First-principles data

Crystal	Symmetry	Method	Width of the energy window where the principal components of Re ε differ in sign [eV]	Chroma C*	Lightness L*	CIELAB a*	b*	Lowest plasma energy ħω_p over all polarisations [eV]
Ni3Zn2Si4	P-3m1	r2SCAN meta-GGA	0.00	15	68	13	-8	5.16
Li2PtGa2	R-3m	r2SCAN meta-GGA	0.00	14	82	-2	14	5.61
HfNbB3	Cmcm	r²SCAN+rVV10	0.00	3	77	-1	3	3.90
ThSbSe	P4/nmm	r²SCAN+rVV10	0.68	9	64	2	-9	1.31